Q: What does r²SCAN + spin-orbit coupling give for p-type transport in Cu2MoSe4 (I-42m) (remark: The undoped crystal's own electrons and holes change the coefficient by 10 μV/K or more up to 10¹⁸ per cm³ at 900 K, and the second set's often at heavier doping and lower temperature too. Those values hang on the gap, and on giving electrons and holes the same relaxation time. r2SCAN usually makes a gap too narrow. HSE06 gives these bands a gap of 1.51 eV)?
A: The thermoelectric power at 600 K and a carrier density of 1e+18 cm⁻³ is 680 μV K⁻¹, the thermoelectric power at 600 K and a carrier density of 1e+19 cm⁻³ is 483 μV K⁻¹, the thermoelectric power at 600 K and a carrier density of 1e+20 cm⁻³ is 291 μV K⁻¹ and the thermoelectric power at 600 K and a carrier density of 1e+21 cm⁻³ is 124 μV K⁻¹.

Q: What does r²SCAN give for Li2BaSiS4 (I-42m) (at 600 K)?
A: The median phonon MFP for thermal transport is 15 nm, the median phonon group velocity (heat-carrying modes) is 2.6 km s⁻¹ and the median phonon lifetime (heat-carrying modes) is 4.6 ps.

Task: estimate the r²SCAN+rVV10 result for In5As3S3 (Pmm2) (calculated at 300 K).
Answer: lattice thermal conductivity κL 4.2 W/(m K), phonon thermal conductivity of the isotopically pure crystal 4.2 W/(m K), lattice thermal conductivity κL for 100 nm grains 2.4 W/(m K), lattice thermal diffusivity (D_lat) 3.0 mm²/s, CV/V 1.38 MJ/(m³ K) and heat-capacity-weighted anharmonic linewidth-to-frequency ratio in percent 1.8

Task: estimate the r²SCAN result for Ga4Al2O9 (P-3c1).
Answer: average on-site force constant of Ga 296 N/m, average on-site force constant of Al 311 N/m and average on-site force constant of O 263 N/m

Q: What does HSE give for La2Hf2O5Se2 (I4/mmm)?
A: The electronic dielectric constant is 4.96, the refractive index (RI) is 2.23, the optical birefringence is 0.109, the sub-gap reflectivity R is 0.144 and the αe is 27.7 Å³ per formula unit.

Task: estimate the HSE06 + spin-orbit coupling result for holes in Mg3In2F8 (C2/m).
Answer: thermoelectric power at 900 K and a carrier density of 1e+18 cm⁻³ 701 μV K⁻¹, thermoelectric power at 900 K and a carrier density of 1e+19 cm⁻³ 503 μV K⁻¹, thermoelectric power at 900 K and a carrier density of 1e+20 cm⁻³ 306 μV K⁻¹ and thermoelectric power at 900 K and a carrier density of 1e+21 cm⁻³ 119 μV K⁻¹

Task: estimate the r²SCAN result for BaRuP (P4/nmm).
Answer: resistivity ρ at 300 K 46 micro-ohm cm

Q: What does r²SCAN give for Ce2Ac2O7 (Fd-3m)?
A: The distance between the nearest cerium and oxygen atoms is 2.26 Å and the distance between the nearest actinium and oxygen atoms is 2.47 Å.